Calculated properties

| crystal | case | method | remark | result |
|---|---|---|---|---|
| HfI4* + H* → HfI3* + HI* on the Si-terminated HfSi(210) surface (b < c < a) | - | r2SCAN+rVV10//rev-vdW-DF2 | this method puts whole depositions too far uphill | reaction energy E_rxn, non-interacting separate adsorbates 1.42 eV |
| conversion of Ni(CH3N(CH3)CH2CHN(CH3)CH3) to Ni plus CH3N(CH3)CH2CHN(CH3)CH3 (all adsorbed) on a NiAl(100) slab terminated by Al atoms | - | rev-vdW-DF2 | this method puts whole depositions too far uphill | reaction energy E_rxn, non-interacting separate adsorbates 0.00 eV |
| bond scission of adsorbed CCCHCHO that gives CCCHCO* and H* on iridium (100) | - | r2SCAN+rVV10//rev-vdW-DF2 | not checked against measurements | reaction energy E_rxn, non-interacting separate adsorbates -0.30 eV |
| conversion of adsorbed Rh(cod) and adsorbed O into adsorbed Rh(cyclo[CH2CH2CHCHCH2CHCHCH]) and adsorbed OH on rhodium(100) | cod: 1,5-cyclooctadiene | optB88-vdW//rev-vdW-DF2 | this method puts whole depositions too far uphill | reaction energy E_rxn, non-interacting separate adsorbates 0.16 eV |
| surface decomposition of CH2C(CH)CH2* to CH2C(C)CH2* + H* on the Al termination of Ni2Al3(10-11) | - | RPBE//rev-vdW-DF2 | not checked against measurements | reaction energy E_rxn, non-interacting separate adsorbates 0.22 eV |
| the reaction SiH2Cl2* → SiH2Cl* + Cl* on Si-terminated tetragonal WSi2(112) precovered with 6.4 Br per nm² | 1.24 nm² cell | RPBE//rev-vdW-DF2 | not checked against measurements; the surface itself rearranges; an adsorbed state may be short-lived; the layer rearranges into a higher form than its reference, and a lower one may exist; the layer has a lower arrangement that the search missed | reaction energy E_rxn, non-interacting separate adsorbates 1.15 eV |
| HCOOH(ads) → HCO(ads) + OH(ads) on Cl-covered Mo(321), initial Cl coverage 7.2 atoms nm⁻² | slab cell with a surface area of 1.11 nm² | r2SCAN+rVV10//rev-vdW-DF2 | not checked against measurements; the layer rearranges into a higher form than its reference, and a lower one may exist | reaction energy E_rxn, non-interacting separate adsorbates -1.58 eV |
| bare β-Mo2N(001) | etch step *NH + HCl(g) → Cl (on 2 Mo) + *NH-H (HCl splitting its H-Cl bond; once the site has reacted with 1 HCl), 1.44 nm² cell | r2SCAN+rVV10 | not checked against measurements; r2SCAN+rVV10's magnetism here may be an artefact; the surface is metastable, as it has a lower form | ΔE from the separated reactants to the product -1.54 eV |
| H2* → 2 H* on Ru(0001) with 1.9 nm⁻² of preadsorbed Me-amd | 1.59 nm² cell, Me-amd: N,N'-dimethylacetamidinate | optB88-vdW//rev-vdW-DF2 | not checked against measurements | reaction energy E_rxn, non-interacting separate adsorbates -0.73 eV |
| borophosphosilicate glass with three B and two P to 14 Si (modelled as Si28B6P4O75) | reaction Si-O + H2S → Si-SH + H-O of one molecule with one Si-O bond, at one 1.62 Å bond picked as typical, with the attacked Si bonded to 4 O, and the leaving O to 2 Si at an angle of 136° to the bond | rev-vdW-DF2 on r2SCAN+rVV10 geometries | the same calculation in r2SCAN+rVV10 missed its lab check on reaction energies; the glass is a bond-switching model | product-state energy with the free molecule plus empty glass as the zero of energy (negative = more stable) 1.14 eV |
| Si3H8* → SiH3SiHSiH3* + H* on Br-precovered, Si-terminated tetragonal MoSi2(112) (6.5 Br/nm²) | slab cell with a surface area of 1.24 nm² | RPBE//rev-vdW-DF2 | not checked against measurements; the surface itself rearranges; the layer rearranges into a higher form than its reference, and a lower one may exist; the layer has a lower arrangement that the search missed | reaction energy E_rxn, non-interacting separate adsorbates 0.96 eV |
| H-covered AlN(0001) | reaction N2H4(g) + H* → N2H3* + H2(g) (exchange with a surface group; the molecule's H atom bonds to the surface group's H atom, and the rest of the molecule stays on the surface) at a surface Al atom, H on three top atoms in four, 1.00 nm² cell | r2SCAN+rVV10 | not checked against measurements; other bonds change too | reaction energy from separated reactants to separated products -3.28 eV; relative energy of the adsorbed product state before desorption (separated reactants = 0) -3.64 eV; desorption energy of the gas-phase product 0.36 eV |
| reaction TaCp(CO)3* → Ta(CO)3* + (Cp)* on N-terminated ε-TaN(10-11) | - | RPBE//rev-vdW-DF2 | this method puts whole depositions too far uphill | reaction energy E_rxn, non-interacting separate adsorbates -0.13 eV |
| reaction Al(CH3)3* → Al(CH3)2* + CH3* on Al-terminated γ-TiAl(110) precovered with 17.5 Al per nm² | slab cell with a surface area of 1.37 nm² | RPBE//rev-vdW-DF2 | this method puts whole depositions too far uphill; an adsorbed state may be short-lived | reaction energy E_rxn, non-interacting separate adsorbates -0.22 eV |
| the reaction cyclo[CH(CH3)CH2N(CH3)2SiHO]* → SiHN(CH2CH(CH3)(O))(CH3)2* on Ni(111) | - | optB88-vdW//rev-vdW-DF2 | not checked against measurements | reaction energy E_rxn, non-interacting separate adsorbates 0.86 eV |
| the reaction HfCp2(NH)* + H* → HfCp(NH)* + CpH* on Hf/N-terminated HfN(100) | - | rev-vdW-DF2 | this method puts whole depositions too far uphill; an adsorbate's ring lies on the surface, and has nearly left its metal | reaction energy E_rxn, non-interacting separate adsorbates 0.40 eV |